Computed values

[r2SCAN+rVV10] L21 Co2FeAl(100)/titanium disilicide (010) [Cmcm]: ideal work of separation = 4.68 J/m², shortest interfacial contact distance = 2.16 Å, work function of Co2FeAl minus that of TiSi2 = -1.09 eV
[HSE06+SOC] gallium antimonide/InAsP (P fraction 0.125) interface grown on GaSb(001): conduction band offset Ec(InAs0.875P0.125) − Ec(GaSb) = -0.828 eV, valence band offset Ev(GaSb) − Ev(InAs0.875P0.125) = 0.583 eV, computed bandgap of GaSb = 0.589 eV, computed bandgap of InAs0.875P0.125 = 0.344 eV
[DFT (r2SCAN)] crystalline Cr3Ir/a-Al2O3 interface, with 2 O/nm² at the interface (remark: a learned potential made the glass): vacuum work function of the separated metal slab = 4.839 eV, work of separation W_sep without relaxation = 2.236 J/m²
[r2SCAN+rVV10 with HSE06 band edges] orthorhombic Ca3VN3(010) on trigonal hafnium disulfide (0001): valence band offset Ev(Ca3VN3) − Ev(HfS2) = 1.06 eV, conduction band offset Ec(Ca3VN3) − Ec(HfS2) = 1.12 eV
[hybrid DFT (HSE06)] substitutional Bi on Ge or Si sites at the Si0.75Ge0.25/Si(110) interface, 1.19 × 10¹⁴ atoms per square centimeter (remark: the alloy is an ordered stand-in): dopant segregation energy (interface minus Si bulk) = -0.02 eV, segregation energy from bulk Si0.75Ge0.25 = -0.01 eV, partition energy ΔE_part (Si0.75Ge0.25 − Si) = -0.01 eV
[r2SCAN+rVV10 with HSE06 band edges] cubic MgAu(111)/cubic ruthenium disulfide (100) (remark: this method failed a lab check: a barrier's change between two metals on one substrate): φBn = 0.20 eV, φBp = 1.55 eV
[r2SCAN+rVV10] monoclinic niobium diantimonide (20-1)/chalcopyrite silver aluminum telluride (110) (remark: this method failed a lab check: work of separation): ideal work of separation = 0.63 J/m²
[r2SCAN+rVV10] Pm-3m SrHg(100) on I-4 ZnGa2Te4(100): shortest interfacial contact distance = 3.07 Å, dipole potential step across the interface = -1.90 eV